Calculated properties

| Compound | Case | Theory | Remark | Result |
|---|---|---|---|---|
| thermal ALD of CuAl2 on Al/Cu-terminated θ-CuAl2(101) from [Cu(Me-amd)]2, then AlH(CH3)2 | doses: 10 Pa for 2 s then 100 Pa for 10 s, with 5 s purges, Me-amd: N,N'-dimethylacetamidinate | a mean-field microkinetic model on r2SCAN+rVV10//rev-vdW-DF2 (worse than guessing on published processes) | this model missed its lab check; growth from the precursor alone may be false; the precursor already loosens a ligand as it lands; the model has no sink for the precursor's carbon, so any that stays limits growth; saturation is unsure, as dense layers rebuild the surface; the cycles deposit an excess of the co-reactant's metal, off the film's composition, with solid AlN favoured; the amount may depend on the film's assumed reach; the co-reactant alone keeps depositing its own metal; not yet steady | net areal density of Al atoms added per cycle at 100 °C 2300 atoms/nm²; net areal density of Cu atoms added per cycle at 100 °C 12 atoms/nm² |
| thermally driven ALD of Ni2Al3 on (10-11)-oriented, Al-terminated Ni2Al3 with the pulse sequence [Ni(acac)2] → Al(CH3)3 | doses: 10 Pa for 2 s then 100 Pa for 10 s, with 5 s purges, acac: acetylacetonate | a mean-field microkinetic model on r2SCAN+rVV10//rev-vdW-DF2 (worse than guessing on published processes) | this model missed its lab check; the precursor already loosens a ligand as it lands; the model has no sink for the precursor's carbon, so any that stays limits growth; the cycles deposit an excess of the co-reactant's metal, with solid C favoured; the co-reactant alone keeps depositing its own metal; not yet steady | net areal density of Al atoms added per cycle at 400 °C 2.5 atoms/nm²; net areal density of Ni atoms added per cycle at 400 °C 0.00 atoms/nm² |
| three-step thermal ALD of NiAl with Ni(CH2CHCH2)2, AlCl3 and H2 pulses, in that order, on Al-terminated NiAl(100) | doses: 10 Pa for 2 s then 100 Pa for 10 s then 100 Pa for 10 s, with 5 s purges | a mean-field microkinetic model on rev-vdW-DF2 (worse than guessing on published processes) | this model missed its lab check; growth from the precursor alone may be false; the model has no sink for the precursor's carbon, so any that stays limits growth; no growth of NiAl, with solid C favoured; that may be false, as this functional puts deposition too far uphill | net areal density of Al atoms added per cycle at 400 °C 0.020 atoms/nm²; net areal density of Ni atoms added per cycle at 400 °C 0.021 atoms/nm² |
| thermal ALD of CoAl on Al/Co-terminated CoAl(110) from Co(tmeda)Cl2, then Al(CH3)3 | doses: 10 Pa for 2 s then 100 Pa for 10 s, with 5 s purges, tmeda: tetramethylethylenediamine | a mean-field microkinetic model on r2SCAN+rVV10//rev-vdW-DF2 (worse than guessing on published processes) | this model missed its lab check; the model has no sink for the precursor's carbon, so any that stays limits growth; the slab's lower magnetic state isn't used; the cycles deposit an excess of the co-reactant's metal, with solid C favoured; the co-reactant alone keeps depositing its own metal | net areal density of Al atoms added per cycle at 400 °C 18 atoms/nm²; net areal density of Co atoms added per cycle at 400 °C 0.00 atoms/nm² |
| thermal ALD of CuAl on Al/Cu-terminated η2-CuAl(001) (axes b < c < a) from Cu(P(CH3)3)Cp, then Al(CH3)3 | doses: 10 Pa for 2 s then 100 Pa for 10 s, with 5 s purges | a mean-field microkinetic model on r2SCAN+rVV10//rev-vdW-DF2 (worse than guessing on published processes) | this model missed its lab check; the precursor already loosens a ligand as it lands; the model has no sink for the precursor's carbon, so any that stays limits growth; saturation is unsure, as dense layers rebuild the surface; growth, with solid C favoured; the co-reactant alone keeps depositing its own metal; not yet steady | net areal density of Al atoms added per cycle at 300 °C 1.5 atoms/nm²; net areal density of Cu atoms added per cycle at 300 °C 1.7 atoms/nm² |
| thermal ALD of ZrAl3 on Al-terminated D023-ZrAl3(110) from Zr(N(CH3)2)4, then Al(C2H5)3 | doses: 10 Pa for 2 s then 100 Pa for 10 s, with 5 s purges | a mean-field microkinetic model on r2SCAN+rVV10//rev-vdW-DF2 (worse than guessing on published processes) | this model missed its lab check; growth from the precursor alone may be false; the model has no sink for the precursor's carbon, so any that stays limits growth; saturation is unsure, as dense layers rebuild the surface; no growth of ZrAl3, with solid AlN favoured; that may be false, as this functional puts deposition too far uphill | net areal density of Al atoms added per cycle at 100 °C 0.00 atoms/nm²; net areal density of Zr atoms added per cycle at 100 °C 0.00 atoms/nm² |